r2SCAN+rVV10 predicts that Ca6Bi3O (Cmc21) has a principal component of the electric field gradient at the oxygen site of -0.66 ×10²¹ V/m², an oxygen electric field gradient (EFG) asymmetry parameter of 0.44, an absolute value of eQV_zz/h at the oxygen nucleus of 0.406 MHz and an O NQR frequency ν$_{NQR}$ (highest line) of 0.118 MHz.

r2SCAN+rVV10 predicts that triclinic Zn$_3$Sb$_2$(NH$_3$)$_{12}$S$_8$·2NH$_3$ (P$\bar{1}$, no. 2) has a principal component of the electric field gradient at the antimony site of 8.97 ×10²¹ V/m², an antimony electric field gradient (EFG) asymmetry parameter of 0.52, an absolute value of eQV_zz/h at the antimony nucleus of 118 MHz and a Sb NQR frequency ν$_{NQR}$ (highest line) of 33.7 MHz.

DFT-r2SCAN gives monoclinic Ag2 F6 La1 (C2/m, no. 12) a principal component of the electric field gradient at the silver site of -6.69 ×10²¹ V/m², a silver electric field gradient (EFG) asymmetry parameter of 0.47, a principal component of the electric field gradient at the lanthanum site of -8.94 ×10²¹ V/m², a lanthanum electric field gradient (EFG) asymmetry parameter of 0.59, an absolute value of eQV_zz/h at the lanthanum nucleus of 44.5 MHz and a La NQR frequency ν$_{NQR}$ (highest line) of 9.19 MHz.

r2SCAN+U predicts that SrYNiO4 (I4mm) has a principal component of the electric field gradient at the strontium site of -3.65 ×10²¹ V/m², a strontium electric field gradient (EFG) asymmetry parameter of 0.00, an absolute value of eQV_zz/h at the strontium nucleus of 26.9 MHz, a Sr NQR frequency ν$_{NQR}$ (highest line) of 4.49 MHz, a principal component of the electric field gradient at the yttrium site of -8.66 ×10²¹ V/m² and an yttrium electric field gradient (EFG) asymmetry parameter of 0.00.